At the DFT-LDA level, Hf$_{3}$N$_{4}$Sc (Pm$\bar{3}$m) shows a density of states within about 0.2 eV of the Fermi level of 0.274 states/eV per atom.
According to MS-B86bl, CrCu$_{5}$ (P4/mmm) (at the lattice parameters of CrNi$_{5}$) has a density of states within about 0.2 eV of the Fermi level of 0.513 states/eV per atom.
According to MS-PBEl, Co$_{2}$InPdSb (P3m1) has a density of states within about 0.2 eV of the Fermi level of 0.655 states/eV per atom.
At the r2SCAN-L level, Cd$_{3}$Nb (Pm$\bar{3}$m) shows a density of states within about 0.2 eV of the Fermi level of 0.458 states/eV per atom and a mean Fermi velocity of 4.478 10⁵ m/s.
According to GGA-PBEsol, Rh$_{3}$SbZn$_{2}$ (P$\bar{3}$m1) (+3% strain along [11$\bar{2}$0], no Poisson relaxation) has a density of states within about 0.2 eV of the Fermi level of 0.573 states/eV per atom, an energy relative to the unstrained cell of 10.90 meV/atom and a uniaxial stress, positive in tension of 7.696 GPa.
According to r2SCAN+rVV10, the lanthanum rhodium nickel boride LaRh2NiB (#123) has a density of states within about 0.2 eV of the Fermi level of 0.161 states/eV per atom.
According to r²SCAN, ε-tantalum nitride (P$\bar{6}$2m) (under 8 GPa pressure) has a density of states within about 0.2 eV of the Fermi level of 0.082 states/eV per atom.
At the DFT-LDA level, SiZnZr$_{2}$ (P4/mmm) shows a density of states within about 0.2 eV of the Fermi level of 0.799 states/eV per atom and a mean Fermi velocity of 4.005 10⁵ m/s.
At the HSE12s+SOC level, Hf$_{2}$Te$_{6}$Ti (P$\bar{3}$m1) (under biaxial strain of +2% in the (0001) plane) shows a density of states within about 0.2 eV of the Fermi level of 0.201 states/eV per atom.
According to DFT-LDA, InIrNiSc (F$\bar{4}$3m) has a density of states within about 0.2 eV of the Fermi level of 0.578 states/eV per atom and a mean Fermi velocity of 4.842 10⁵ m/s.
According to HSE, HfTaAl2 (Cmmm) has a density of states within about 0.2 eV of the Fermi level of 0.452 states/eV per atom and a mean Fermi velocity of 5.828 10⁵ m/s.
According to GGA-PBEsol, CaLa$_{2}$Te$_{3}$ (P$\bar{3}$m1) (shear strain of +3.6% between the [0001] and [1$\bar{1}$00] directions) has a density of states within about 0.2 eV of the Fermi level of 0.489 states/eV per atom, an energy relative to the unstrained cell of 5.959 meV/atom and a shear stress of 1.666 GPa.
At the HSE level, Mo$_{4}$NbPt$_{2}$Ru (P$\bar{4}$m2) shows a density of states within about 0.2 eV of the Fermi level of 0.337 states/eV per atom.
At the r²SCAN level, Ti4Ru (I4/m) (on the lattice of Zr4Ru) shows a density of states within about 0.2 eV of the Fermi level of 1.534 states/eV per atom.
At the HSE level, InSn (P4/mmm) (+1% uniaxial strain along [100]) shows a density of states within about 0.2 eV of the Fermi level of 0.439 states/eV per atom and a mean Fermi velocity of 12.16 10⁵ m/s.
According to HLE17, Fe2PtPd (P4/mmm) (+0.8% biaxial strain in the (001) plane) has a density of states within about 0.2 eV of the Fermi level of 0.805 states/eV per atom, a mean Fermi velocity of 3.810 10⁵ m/s, a spin polarisation near the Fermi level of -74.39 % and a largest spin moment on one atom of 3.159 μB.